Relaxed structures from a DFT study of CH2CC adsorbed on Al/Cu-terminated θ-CuAl2(101)

They can include metastable forms and reference structures, such as a clean host or a free molecule. Learned potentials proposed many of the starting structures, and made any amorphous part.

A slab (Al48C3Cu24H2), relaxed in rev-vdW-DF2 with the first 30 atoms held:
77
Lattice="12.0884 0 0 -3.0221 11.6434 0 0 0 22.5" pbc="T T F"
Al 3.979 2.763 6
Al 10.023 2.763 6
Al 0.957 6.644 6
Al 7.001 6.644 6
Al -2.065 10.525 6
Al 3.979 10.525 6
Cu 0 1.254 6.348
Cu 6.044 1.254 6.348
Cu 3.022 5.135 6.348
Cu 9.066 5.135 6.348
Cu 0 9.016 6.348
Cu 6.044 9.016 6.348
Al 0.957 3.626 6.696
Al 7.001 3.626 6.696
Al 3.979 7.507 6.696
Al 10.023 7.507 6.696
Al 0.957 11.388 6.696
Al 7.001 11.388 6.696
Al 2.065 1.235 7.896
Al 8.11 1.235 7.896
Al -0.957 5.116 7.896
Al 5.088 5.116 7.896
Al 2.065 8.997 7.896
Al 8.11 8.997 7.896
Cu 3.022 3.607 8.244
Cu 9.066 3.607 8.244
Cu 0 7.488 8.244
Cu 6.044 7.488 8.244
Cu 3.022 11.369 8.244
Cu 9.066 11.369 8.244
Al 5.055 2.084 8.596
Al 11.104 2.068 8.588
Al 2.036 5.964 8.588
Al 8.09 5.954 8.611
Al -0.966 9.848 8.597
Al 5.055 9.84 8.584
Al 0.963 3.567 9.706
Al 3.993 7.459 9.727
Al 10.011 7.462 9.738
Al 7.003 11.315 9.748
Al 7.004 3.555 9.759
Al 0.964 11.344 9.774
Cu 9.024 2.017 10.125
Cu 6.035 5.926 10.148
Cu 2.988 9.793 10.149
Cu 9.048 9.803 10.125
Cu 2.999 2.067 10.179
Cu -0.019 5.942 10.205
Al 0.996 0.462 10.49
Al 6.978 0.482 10.513
Al 4.006 4.381 10.501
Al 9.943 4.411 10.496
Al 0.958 8.251 10.517
Al 7.01 8.27 10.497
Al 11.055 1.865 11.604
Al 2.081 5.858 11.64
Al 5.034 9.739 11.649
Al 5.044 2.004 11.677
Al 8.106 5.952 11.711
Al -1.038 9.783 11.696
Cu -0.18 4.14 11.88
Cu 9.041 0.398 12.028
Cu 6.096 4.321 12.031
Cu 3.039 8.175 12.033
Cu 9.056 8.228 12.029
Cu 3.038 0.424 12.06
Al 7.717 2.512 12.336
Al 1.768 2.554 12.322
Al 4.748 6.459 12.313
Al -0.978 6.964 12.332
Al 7.711 10.306 12.347
Al 1.671 10.281 12.353
C 1.45 4.341 13.227
C 0.749 5.257 13.754
C -0.073 6.357 14.124
H 0.475 7.189 14.594
H -0.916 6.052 14.769

A slab (Al48C3Cu24H2), relaxed in rev-vdW-DF2 with the first 30 atoms held:
77
Lattice="12.0884 0 0 -3.0221 11.6434 0 0 0 22.5" pbc="T T F"
Al 3.979 2.763 6
Al 10.023 2.763 6
Al 0.957 6.644 6
Al 7.001 6.644 6
Al -2.065 10.525 6
Al 3.979 10.525 6
Cu 0 1.254 6.348
Cu 6.044 1.254 6.348
Cu 3.022 5.135 6.348
Cu 9.066 5.135 6.348
Cu 0 9.016 6.348
Cu 6.044 9.016 6.348
Al 0.957 3.626 6.696
Al 7.001 3.626 6.696
Al 3.979 7.507 6.696
Al 10.023 7.507 6.696
Al 0.957 11.388 6.696
Al 7.001 11.388 6.696
Al 2.065 1.235 7.896
Al 8.11 1.235 7.896
Al -0.957 5.116 7.896
Al 5.088 5.116 7.896
Al 2.065 8.997 7.896
Al 8.11 8.997 7.896
Cu 3.022 3.607 8.244
Cu 9.066 3.607 8.244
Cu 0 7.488 8.244
Cu 6.044 7.488 8.244
Cu 3.022 11.369 8.244
Cu 9.066 11.369 8.244
Al 5.092 2.071 8.616
Al 11.138 2.091 8.568
Al 2.021 5.958 8.606
Al 8.089 5.967 8.581
Al 5.054 9.845 8.582
Al -0.955 9.853 8.593
Al 9.992 7.463 9.741
Al 0.976 11.326 9.75
Al 6.992 11.335 9.721
Al 0.958 3.572 9.812
Al 7.007 3.563 9.788
Al 4.001 7.442 9.763
Cu 3.023 2.035 10.136
Cu 9.068 2.039 10.105
Cu 3.009 9.804 10.133
Cu 9.056 9.831 10.111
Cu -0.059 5.921 10.209
Cu 6.07 5.93 10.167
Al 1.066 0.435 10.456
Al 6.998 0.547 10.519
Al 3.98 4.361 10.495
Al 10.022 4.396 10.51
Al 0.951 8.27 10.513
Al 6.972 8.34 10.482
Al 11.153 1.858 11.548
Al 2.042 5.912 11.606
Al 5.091 1.984 11.692
Al -1.007 9.748 11.717
Al 5.025 9.835 11.66
Al 7.905 6.095 11.925
Cu 3.093 0.385 12.034
Cu 9.056 0.527 12.034
Cu 6.002 4.273 12.023
Cu 3.08 8.197 12.022
Cu 8.989 8.333 12.009
Cu 0.088 4.207 12.133
Al 1.727 2.421 12.338
Al 8.179 2.988 12.324
Al -1.199 6.875 12.315
Al 1.736 10.296 12.341
Al 7.691 10.404 12.324
C 9.26 4.701 12.42
Al 4.688 6.38 12.368
C 10.422 5.124 13.181
C -0.933 4.37 14.084
H 10.777 3.402 14.44
H -0.14 4.82 14.685

A slab (Al48C3Cu24H2), relaxed in rev-vdW-DF2 with the first 30 atoms held:
77
Lattice="12.0884 0 0 -3.0221 11.6434 0 0 0 22.5" pbc="T T F"
Al 3.979 2.763 6
Al 10.023 2.763 6
Al 0.957 6.644 6
Al 7.001 6.644 6
Al -2.065 10.525 6
Al 3.979 10.525 6
Cu 0 1.254 6.348
Cu 6.044 1.254 6.348
Cu 3.022 5.135 6.348
Cu 9.066 5.135 6.348
Cu 0 9.016 6.348
Cu 6.044 9.016 6.348
Al 0.957 3.626 6.696
Al 7.001 3.626 6.696
Al 3.979 7.507 6.696
Al 10.023 7.507 6.696
Al 0.957 11.388 6.696
Al 7.001 11.388 6.696
Al 2.065 1.235 7.896
Al 8.11 1.235 7.896
Al -0.957 5.116 7.896
Al 5.088 5.116 7.896
Al 2.065 8.997 7.896
Al 8.11 8.997 7.896
Cu 3.022 3.607 8.244
Cu 9.066 3.607 8.244
Cu 0 7.488 8.244
Cu 6.044 7.488 8.244
Cu 3.022 11.369 8.244
Cu 9.066 11.369 8.244
Al 5.067 2.086 8.585
Al 11.11 2.07 8.584
Al 2.029 5.958 8.589
Al 8.127 5.976 8.625
Al 5.048 9.825 8.61
Al -0.976 9.851 8.574
Al 0.966 3.558 9.726
Al 0.967 11.344 9.737
Al 6.98 11.338 9.727
Al 7.018 3.548 9.761
Al 3.97 7.437 9.757
Al 10.061 7.497 9.797
Cu 3.006 2.041 10.138
Cu 6.015 5.908 10.123
Cu 9.029 9.835 10.124
Cu 9.058 2.021 10.154
Cu -0.023 5.932 10.182
Cu 2.973 9.799 10.159
Al 0.954 0.512 10.499
Al 7.024 0.48 10.517
Al 10.053 4.318 10.498
Al 3.978 4.371 10.501
Al 6.898 8.331 10.46
Al 0.892 8.268 10.558
Al 5.056 1.993 11.642
Al 8.034 5.821 11.601
Al -1.028 9.865 11.634
Al 11.071 1.968 11.704
Al 2.021 5.859 11.654
Al 5.047 9.797 11.722
Cu 8.836 8.13 11.909
Cu 3.062 0.459 12.028
Cu 0.024 4.25 11.986
Cu 6.046 4.297 12.026
Cu 3.026 8.186 12.032
Cu 9.089 0.412 12.066
Al 1.698 2.539 12.34
Al -1.367 6.358 12.292
Al 4.684 6.399 12.33
Al 1.665 10.31 12.337
Al 8.086 10.73 12.331
Al 7.703 2.509 12.35
C 9.33 9.599 13.428
C -2.034 8.619 13.76
C -1.216 7.466 14.044
H -0.167 7.731 14.256
H -1.621 6.879 14.884

A slab (Al48C3Cu24H2), relaxed in rev-vdW-DF2 with the first 30 atoms held:
77
Lattice="12.0884 0 0 -3.0221 11.6434 0 0 0 22.5" pbc="T T F"
Al 3.979 2.763 6
Al 10.023 2.763 6
Al 0.957 6.644 6
Al 7.001 6.644 6
Al -2.065 10.525 6
Al 3.979 10.525 6
Cu 0 1.254 6.348
Cu 6.044 1.254 6.348
Cu 3.022 5.135 6.348
Cu 9.066 5.135 6.348
Cu 0 9.016 6.348
Cu 6.044 9.016 6.348
Al 0.957 3.626 6.696
Al 7.001 3.626 6.696
Al 3.979 7.507 6.696
Al 10.023 7.507 6.696
Al 0.957 11.388 6.696
Al 7.001 11.388 6.696
Al 2.065 1.235 7.896
Al 8.11 1.235 7.896
Al -0.957 5.116 7.896
Al 5.088 5.116 7.896
Al 2.065 8.997 7.896
Al 8.11 8.997 7.896
Cu 3.022 3.607 8.244
Cu 9.066 3.607 8.244
Cu 0 7.488 8.244
Cu 6.044 7.488 8.244
Cu 3.022 11.369 8.244
Cu 9.066 11.369 8.244
Al 5.051 2.077 8.589
Al 11.149 2.095 8.625
Al 8.07 5.944 8.61
Al 2.047 5.97 8.574
Al -0.978 9.832 8.584
Al 5.067 9.848 8.585
Al 3.989 7.463 9.737
Al 10.002 7.456 9.728
Al 0.966 11.32 9.726
Al 0.996 3.615 9.796
Al 6.992 3.556 9.758
Al 7.019 11.31 9.76
Cu 9.037 2.027 10.123
Cu -0.036 5.954 10.123
Cu 3.006 9.803 10.138
Cu 3 2.05 10.181
Cu 5.994 5.918 10.159
Cu 9.058 9.783 10.154
Al 0.987 0.436 10.499
Al 6.999 0.49 10.501
Al 9.92 4.45 10.459
Al 7.025 8.242 10.517
Al 0.956 8.273 10.498
Al 3.911 4.387 10.56
Al 11.055 1.937 11.601
Al 1.992 5.984 11.64
Al 5.056 9.755 11.642
Al 5.042 1.978 11.654
Al 8.069 5.915 11.722
Al -1.017 9.729 11.704
Cu -0.231 4.246 11.906
Cu 3.046 0.368 11.985
Cu 9.067 0.416 12.026
Cu 6.046 4.304 12.032
Cu 3.062 8.221 12.028
Cu 9.091 8.173 12.066
Al 1.656 2.475 12.29
Al 7.705 2.518 12.33
Al 4.684 6.427 12.338
Al -0.98 6.846 12.332
Al 1.698 10.3 12.34
Al 7.703 10.271 12.35
C 0.263 5.713 13.427
C 0.988 4.734 13.761
C 1.804 3.58 14.044
H 2.854 3.843 14.253
H 1.399 2.995 14.886

A slab (Al48C3Cu24H2), relaxed in rev-vdW-DF2 with the first 30 atoms held:
77
Lattice="12.0884 0 0 -3.0221 11.6434 0 0 0 22.5" pbc="T T F"
Al 3.979 2.763 6
Al 10.023 2.763 6
Al 0.957 6.644 6
Al 7.001 6.644 6
Al -2.065 10.525 6
Al 3.979 10.525 6
Cu 0 1.254 6.348
Cu 6.044 1.254 6.348
Cu 3.022 5.135 6.348
Cu 9.066 5.135 6.348
Cu 0 9.016 6.348
Cu 6.044 9.016 6.348
Al 0.957 3.626 6.696
Al 7.001 3.626 6.696
Al 3.979 7.507 6.696
Al 10.023 7.507 6.696
Al 0.957 11.388 6.696
Al 7.001 11.388 6.696
Al 2.065 1.235 7.896
Al 8.11 1.235 7.896
Al -0.957 5.116 7.896
Al 5.088 5.116 7.896
Al 2.065 8.997 7.896
Al 8.11 8.997 7.896
Cu 3.022 3.607 8.244
Cu 9.066 3.607 8.244
Cu 0 7.488 8.244
Cu 6.044 7.488 8.244
Cu 3.022 11.369 8.244
Cu 9.066 11.369 8.244
Al 5.048 2.067 8.581
Al 11.116 2.076 8.604
Al 2.057 5.971 8.592
Al 8.066 5.962 8.587
Al -0.974 9.842 8.584
Al 5.072 9.855 8.58
Al 7.02 3.535 9.708
Al 3.999 7.484 9.713
Al 0.958 3.563 9.772
Al 10.026 7.431 9.752
Al 0.96 11.331 9.761
Al 7.014 11.321 9.754
Cu 2.998 9.8 10.133
Cu 9.05 9.789 10.137
Cu 9.056 2.034 10.153
Cu 2.983 2.053 10.177
Cu -0.023 5.907 10.159
Cu 6.017 5.941 10.201
Al 0.974 0.449 10.483
Al 7.025 0.461 10.497
Al 10.045 4.347 10.547
Al 3.99 4.383 10.454
Al 0.948 8.255 10.497
Al 6.998 8.27 10.498
Al 5.05 1.946 11.609
Al 11.082 1.946 11.644
Al 2.002 5.883 11.588
Al 8.073 5.88 11.626
Al -1.008 9.745 11.648
Al 5.02 9.719 11.677
Cu 6.113 4.237 11.938
Cu 3.042 0.4 12.046
Cu 9.078 0.39 12.032
Cu 3.038 8.165 11.98
Cu 9.07 8.194 12.03
Cu -0.016 4.303 12.13
Al -1.405 6.408 12.34
Al 1.664 10.251 12.339
Al 7.698 10.264 12.339
Al 1.623 2.403 12.358
Al 7.699 2.447 12.351
Al 4.569 6.299 12.4
C 1.657 4.377 13.212
C 2.711 4.765 13.789
C 3.972 5.257 14.191
H 4.693 4.463 14.438
H 3.925 5.997 15.005
